Q: What does DFT-r2SCAN give for hexagonal CoTiSi [No. 189]?
A: The calculated Eg is 0.00 eV.

Q: What does DFT-r2SCAN give for tetragonal AgPd₉Ta₂ [No. 123]?
A: The calculated Eg is 0.00 eV.

Task: estimate the r²SCAN+rVV10 result for monoclinic AgLaTe₂ [No. 14] (spin-paired calculation).
Answer: calculated Eg 0.97 eV

Q: What does DFT-HSE06 give for monoclinic Ba₂CaB₂O₆ [No. 12]?
A: The calculated Eg is 5.89 eV.

Task: estimate the DFT-r2SCAN result for cubic ZnCu₂Zr₃ [No. 227].
Answer: calculated Eg 0.00 eV

Q: What does DFT-r2SCAN give for orthorhombic ZnCd₄S₅ [No. 36]?
A: The calculated Eg is 1.79 eV.

Task: estimate the DFT-HSE06 result for tetragonal Zr₂SrBaO₆ [No. 123].
Answer: calculated Eg 4.79 eV

Q: What does DFT-r2SCAN give for Zr3SiO [Cmcm]?
A: The calculated Eg is 0.00 eV.